DFT results

## Li2CuCl3 [I4/mmm, #139]
DFT (LDA) results
harmonic average of the effective mass of holes over crystal directions: 0.895 m_0

## Mo2IrO6 [P-3m1]
OFR2 results
remark: not the ground state
N(E) within ~0.2 eV of EF: 0.212 states/eV per atom
spin polarization near the Fermi level: -26.51 %
largest atomic spin magnetic moment: 1.719 μ_B

## Zn2Sb2O7 [C2/m]
PET-OMAD-S (machine-learned potential) results
V/N: 14.4 Å3/atom

## Bi2InS4Cl [C2/m, #12]
DFT-PBEsol results
CBM effective mass: 0.25 m_0

## Sc6UO12 [R-3, #148]
hybrid DFT (HSE06) results
calculated direct band gap: 4.019 eV

## Na2AgTlF6 [R3], -3% biaxial strain in the (11-20) plane, other dimensions held
hybrid DFT (HSE06) results
calculated direct band gap: 2.852 eV
elastic strain energy: 9.400 meV atom⁻¹
mean in-plane stress σ∥ (positive = tensile): -2.944 GPa

## Ni3Cu [Pmmn, #59]
HISS results
remark: doubtful
V/N: 12.1 Å3/atom

## TiCu2Ga5 [I4/mmm, #139]
AM05 results
N(E) within ~0.2 eV of EF: 0.295 states/eV per atom

## Ag9Cu [Pmmm]
GFN1-xTB (tight binding) results
V/N: 18.5 Å3/atom

## VFe5Al2 [R-3m]
DFT-PBEsol results
remark: doubtful: a reported test of magnetic order or of stability may not show what is said of it
largest atomic spin magnetic moment: 2.356 μ_B

## Li2AgTaSe2S2 [Fmm2, #42]
hybrid DFT (HSE06) results
remark: doubtful
harmonic average of the effective mass of holes over crystal directions: 1.101 m_0

## WPtTe4 [P2/m, #10]
r2SCAN+rVV10 results
remark: doubtful: the average over energy may be far from the value at the Fermi level itself, and can even change the other way
N(E) within ~0.2 eV of EF: 0.560 states/eV per atom